(110) surface of molybdenum with a 2×1 superstructure of oxygen in threefold hollows at half-monolayer coverage, surface Mo atom (bonded to 2 O and 10 Mo, and to Ru of the adsorbate; 1.2 Å below the adsorbate-free surface's top heavy atom) beside reacted (benzene)(1,3-cyclohexadiene)ruthenium (split into C6H8Ru (on Mo and O) and C6H6 (with no bond to the surface)), adsorbate coverage of 0.89 per nm² | r2SCAN on r2SCAN+rVV10 geometries (remark: other products may be lower) | Bader charge of Mo (ground state) 0.58 e | Bader charge of Mo (with the core hole, counting its charge) 0.11 e